Computed values

r²SCAN run on Ba2Co5P4 (space group C2/m) finished: bulk resistivity times mean free path along the axis where the product is largest = 74.2 ×10⁻¹⁶ Ω m²
r²SCAN run on maghrebite (MgAl2(AsO4)2(OH)2·8H2O) finished: linear pressure coefficient of E_g = 84.2 meV/GPa, calculated dE_g/d ln V = -4.63 eV, calculated direct-gap volume deformation potential a_V = -4.85 eV, bulk modulus under hydrostatic loading = 54.9 GPa
r²SCAN run on Tl2PdF4 (space group C2/m) finished: conduction-band effective mass along b = 1.8 m₀, electron effective mass along a direction 9° from [001] = 2.5 m₀, electron effective mass at 9° from the normal to the bc plane = 32 m₀
r²SCAN run on Dy2Pd2In (space group P4/mbm) finished: interband part of Im ε(ω) at a photon energy of 0.5 eV = 73, interband part of Im ε(ω) at a photon energy of 0.75 eV = 69, interband part of Im ε(ω) at a photon energy of 1 eV = 37, interband part of Im ε(ω) at a photon energy of 1.25 eV = 23, interband part of Im ε(ω) at a photon energy of 1.5 eV = 16, interband part of Im ε(ω) at a photon energy of 2 eV = 14